Calculated properties

clean RuAl(110) surface, intact adsorbed CF, surface coverage 1.00 nm⁻² | r2SCAN on r2SCAN+rVV10 geometries (remark: at best metastable, as a reacted form is lower) | electron work function (EWF) with adsorbate 4.89 eV
C interstitial at the asymmetric Σ27 (1 -4 1)/(-11 -4 5) grain boundary in bcc Mo (θ = 35.4°), site 64 of 67, sorted from most to least stable with an ML potential, 0.79 solute atoms nm⁻² | DFT (r2SCAN) | minimum C–Mo separation 2.00 angstrom | net Bader charge of the C solute atom -1.47 e | Voronoi volume of the C solute 9.7 Å3
an N dangling bond (backed by two Si) near the interface of nitrided SiO2 on Si0.75Ge0.25(110) strained to Si, 0.2 Å into the Si0.75Ge0.25 from interface 2, Fermi level at the VBM of Si0.75Ge0.25, against H2 molecules | hybrid DFT (HSE06) (remark: one site in one model; the defect moves or rebonds away from this site; not checked against measurements) | formation energy of the defect in charge state +1 relative to the same site passivated by hydrogen 0.82 eV | formation energy of the defect in charge state 0 relative to the same site passivated by hydrogen 1.17 eV
an extra Cl atom in amorphous Ta36Si14N50, in one cell, at the most stable site, with nearby atoms Ta 2.52, Ta 2.54, Ta 2.75, N 2.84, Ta 2.86, N 2.87, N 2.88 Å away, without zero-point energy | DFT (r2SCAN) (remark: not checked against measurements; a most stable site has a host atom moved to another place, and a lower one may have been missed; a learned potential made the glass) | E_sol (most stable site, per atom, vs. Cl2 gas) -1.72 eV
AlH3(N(CH3)3) adsorbed on Al/Ni-terminated NiAl(110) precovered with 22.4 Ni per nm², cell cross-section 0.94 nm^2 | optB88-vdW//rev-vdW-DF2 (remark: the same calculation in rev-vdW-DF2 missed its lab check on clean surfaces; a bond is so stretched that an adsorbate may be little more than its pieces; an adsorbed state may be short-lived; it may split as it lands) | adsorption energy E_ads (negative = bound) -2.97 eV | coverage-induced change in adsorption energy from the clean surface (positive if weaker) -1.14 eV
free-standing α-Al2O3 in the corundum structure (R-3c, (10-10) slab, thickness = 8 cation layers), indexed on a 4.8 × 4.8 × 13.0 Å cell, 2×1 cell, bare, doped with 1 Y for Al per 123 Å² cell, dopants in the outermost cation layer | PBEsol on r2SCAN+rVV10 geometries (remark: not checked against measurements) | solution energy (taking up bixbyite Y2O3 and giving off corundum) -0.375 eV per Y | doping-induced shift of the dopant-side vacuum level relative to the far-side vacuum level -0.44 eV
tungsten (space group Im-3m), coherent twin boundary on (112), ε_⊥ = −3% (tension positive), energies as enthalpies at the resulting constant normal stress | DFT (r2SCAN) (remark: rough) | expansion normal to the fault plane 0.08 angstrom
a-HfO2 (6.7 OH/nm²), reaction O-H* + HfI4 → O-HfI3* + HI at a full inhibitor layer of butanethiol (bound by BuSH + OH* → C4H9S* + H2O; 3.3 per nm²), simulation cell cross-section 1.19 nm² | rev-vdW-DF2//r2SCAN+rVV10 (remark: not checked against measurements; one patch of a glass that a learned potential made) | apparent barrier (transition state vs. separated reactants) 0.43 eV | barrier height measured from the adsorbed state 1.39 eV | TS energy on the inhibited surface relative to that on the uninhibited surface, each at its best site 2.16 eV | reaction energy from the separated reactants to the adsorbed products 0.22 eV | reaction energy between isolated reactants and isolated products 0.34 eV
palladium silicide (space group P-62m), H in an interstitial position (H_i), alternative low-energy configuration, H coordinated to 3 Pd and 1 Si, 1.66 Å from the closest Pd site of the defect-free lattice | DFT (r2SCAN) (remark: not checked against measurements) | energy above the r2SCAN ground-state configuration (H coordinated by 4 Pd, ZPE not included) 0.04 eV
amorphous In-Ga-Zn oxide (In:Ga:Zn = 3:2:1), O atom (bonded to 2 In and 2 Ga; 3.76 Å from the defect) at interstitial H (charge +1; as a hydroxyl; nearest metals In at 2.6 Å, Ga at 2.6 Å, In at 2.8 Å, In at 3.1 Å and In at 3.1 Å) | DFT (r2SCAN) (remark: such values missed their lab check; a learned potential made the glass; includes a lasting rearrangement of the glass) | ¹⁷O quadrupole coupling constant (C_Q) 1.99 MHz | EFG asymmetry parameter η 0.87
the gas-phase oxidative addition PtCl2(CO)2 + SiH2Cl2 → Pt(SiH2Cl)Cl3(CO)2 | ωB97X-D3(BJ) | silicon–chlorine distance across the broken bond in the product 3.28 angstrom | Si–Cl Mayer bond order in the product (broken bond) 0.06 | length of the new platinum–silicon bond in the reaction product 2.35 angstrom | Mayer bond index for the Pt-Si bond formed in the product 0.73 | length of the new platinum–chlorine bond in the reaction product 2.31 angstrom | Mayer bond index for the Pt-Cl bond formed in the product 0.80
bare (111) face of platinum, reaction EtOH → OEt* + H* (by O-H scission; EtOH = ethanol), simulation cell cross-section 1.07 nm² | RPBE//r2SCAN+rVV10 (remark: not checked against measurements; its electronic state is in doubt) | reaction energy before product desorption, relative to the separated reactants, with the surface annealed 1.11 eV
the gas-phase reaction CoCp(CO) + Si(NH2)(OSiH3)3 → CoH(NHSi(OSiH3)3)Cp(CO), second reactant: a molecular model of an amino group on oxide; surface modeled: silicon oxynitride | ωB97X-D3(BJ) | entropy of activation at 298 K with respect to the free reactants (singlet channel, 1 bar standard state) -233.1 J/(mol K) | ZPE(TS) − ΣZPE(isolated reactants) for the singlet path -0.7 kJ/mol
HfHNCl(a) → HfNCl(a) + H(a) on HfN(100)-Hf/N | r2SCAN+rVV10//rev-vdW-DF2 (remark: the same calculation in rev-vdW-DF2 missed its lab check; the program warned about an electronic state) | activation barrier relative to the adsorbed reactant 1.08 eV
amorphous InGaZnO4 with a low mass density of 5.53 g cm⁻³, Zn atom (bonded to 4 O and 1 H; to 4 O without the defect; 2.19 Å from the defect) at interstitial H (charge -1; as H on metal; nearest metals Zn at 1.7 Å, Ga at 1.8 Å, Zn at 2.2 Å, Ga at 2.9 Å and Ga at 3.1 Å) | HSE06 on r2SCAN geometries (remark: such values missed their lab check; a learned potential made the glass; usually not the lowest form at this charge) | nuclear quadrupole coupling constant C_Q of ⁶⁷Zn 9.2 MHz
amorphous In-Ga-Zn-O (In:Ga:Zn = 1:1:4), Ga atom (bonded to 4 O; 2.31 Å from the defect) at interstitial H (charge -1; as H on metal; nearest metals Ga at 1.5 Å, Ga at 2.3 Å, Zn at 2.5 Å, Zn at 3.0 Å and Ga at 3.1 Å) | DFT (r2SCAN) (remark: not checked against measurements; a learned potential made the glass; usually not the lowest form at this charge; without the cell's charged background, about 0.2 eV higher per unit of positive charge; with the core hole its sign may differ) | ΔE_B(Ga 1s, initial state) with respect to the pristine-film Ga average -0.17 eV | initial-state Ga 1s core-level shift (CLS) from the same atom's binding energy in the pristine structure 0.00 eV